PBE+SOC gives Y6PbSn (space group P4/mmm) an electronic density of states near the Fermi level (within about 0.2 eV) of 1.523 states/eV per atom.